clean Mo(110) surface, full inhibitor layer of benzoic acid (bound by PhCOOH → C7H5O2* + ½ H2), in-plane cell area 1.54 nm², areal density of 2.0 molecules/nm² | rev-vdW-DF2//r2SCAN+rVV10 (remark: r2SCAN+rVV10 missed its lab check on layers' densities and losses) | average energy change of the reaction per molecule -4.29 eV | re-adsorption reaction energy of the least strongly bound molecule -4.76 eV
amorphous SiO2 with 4.1×10¹⁴ OH/cm², full inhibitor layer of (dimethylamino)dimethyl(octyl)silane (bound by SiMe2(nOct)(NMe2) + H* → SiC10H23* + C2H7N), in-plane cell area 1.45 nm², areal density of 2.8 molecules/nm² | ωB97M-V//r2SCAN+rVV10 (remark: r2SCAN+rVV10 missed its lab check on layers' densities and losses; one patch of a glass that a learned potential made; the slab has a lower form) | average energy change of the reaction per molecule -1.33 eV | re-adsorption reaction energy of the least strongly bound molecule -1.48 eV
bare W(110), full inhibitor layer of hexamethyldisilazane (bound by SiMe3(NHSiMe3) → Si2C6H18N* + ½ H2), 1.48 nm² cell, 2.0 molecules per nm² | r2SCAN+rVV10 (remark: this method missed its lab check on layers' densities and losses; a molecule has in effect broken) | average energy change of the reaction per molecule -1.49 eV
amorphous Si3N4 with 4.3 NH2 and 4.3 NH per nm², full inhibitor layer of pyrrole (bound by pyrrole → C4H4N* + H*, opening a bond of the surface), 1.16 nm² cell, 1.7 molecules per nm² | rev-vdW-DF2//r2SCAN+rVV10 (remark: r2SCAN+rVV10 missed its lab check on layers' densities and losses; one more molecule would fit; one patch of a glass that a learned potential made; sensitive to the site; the slab has a lower form; this layer may not form) | average energy change of the reaction per molecule -1.44 eV | re-adsorption reaction energy of the least strongly bound molecule -0.99 eV
clean Cu(111) surface, full inhibitor layer of butyl(dimethylamino)dimethylsilane (bound by SiMe2(nBu)(NMe2) → SiC8H20N* + ½ H2), in-plane cell area 1.48 nm², areal density of 1.3 molecules/nm² | r2SCAN+rVV10 (remark: this method missed its lab check on layers' densities and losses) | average energy change of the reaction per molecule -0.71 eV | re-adsorption reaction energy of the least strongly bound molecule -0.73 eV
amorphous Al2O3 with 7.2 OH per nm², full inhibitor layer of 1,2,4-triazole (bound by triazole + OH* → C2H2N3* + H2O), 1.11 nm² cell, 2.7 molecules per nm² | HSE06-D3(BJ)//r2SCAN+rVV10 (remark: r2SCAN+rVV10 missed its lab check on layers' densities and losses; another form might fill its gaps; one patch of a glass that a learned potential made; sensitive to the site; some protons have moved; the slab has a lower form) | average energy change of the reaction per molecule -0.57 eV | re-adsorption reaction energy of the least strongly bound molecule -0.43 eV
clean TiN(100) surface, full inhibitor layer of diethyl disulfide (bound by Et2S2 → 2 C2H5S*), in-plane cell area 1.78 nm², areal density of 2.8 molecules/nm² | optB88-vdW//r2SCAN+rVV10 (remark: r2SCAN+rVV10 missed its lab check on layers' densities and losses; its electronic state is in doubt) | average energy change of the reaction per molecule -2.70 eV | re-adsorption reaction energy of the least strongly bound molecule -2.45 eV
clean Ru(0001) surface, full inhibitor layer of (3-aminopropyl)triethoxysilane (bound by APTES → SiC9H22NO3* + ½ H2), in-plane cell area 1.57 nm², areal density of 1.3 molecules/nm² | rev-vdW-DF2//r2SCAN+rVV10 (remark: r2SCAN+rVV10 missed its lab check on layers' densities and losses) | average energy change of the reaction per molecule -2.12 eV | re-adsorption reaction energy of the least strongly bound molecule -1.79 eV
amorphous MoO3 with 4.1 OH per nm² (a model of molybdenum's native oxide), full inhibitor layer of trimethoxy(propyl)silane (bound by Si(nPr)(OMe)3 → SiC5H13O2* + CH3O*), 1.46 nm² cell, 1.4 molecules per nm² | HSE06-D3(BJ)//r2SCAN+rVV10 (remark: r2SCAN+rVV10 missed its lab check on layers' densities and losses; not fully relaxed; one patch of a glass that a learned potential made; the reference surface relaxed to a lower form) | average energy change of the reaction per molecule -1.02 eV | re-adsorption reaction energy of the least strongly bound molecule -1.04 eV
amorphous HfO2 with 6.7×10¹⁴ OH/cm², full inhibitor layer of imidazole (bound by imidazole + OH* → C3H3N2* + H2O), in-plane cell area 1.19 nm², areal density of 3.3 molecules/nm² | rev-vdW-DF2//r2SCAN+rVV10 (remark: r2SCAN+rVV10 missed its lab check on layers' densities and losses; one patch of a glass that a learned potential made; the full layer is unfavourable at 200 °C and 100 Pa) | average energy change of the reaction per molecule 0.29 eV | re-adsorption reaction energy of the least strongly bound molecule 0.52 eV
hydroxylated (-111) surface of monoclinic ZrO2, with 4.5 bridging OH groups per nm², full inhibitor layer of trimethoxy(propyl)silane (bound by Si(nPr)(OMe)3 + H* → SiC5H13O2* + CH4O), in-plane cell area 1.33 nm², areal density of 2.3 molecules/nm² | HSE06-D3(BJ)//r2SCAN+rVV10 (remark: r2SCAN+rVV10 missed its lab check on layers' densities and losses; sensitive to the site) | average energy change of the reaction per molecule -2.09 eV | re-adsorption reaction energy of the least strongly bound molecule -2.07 eV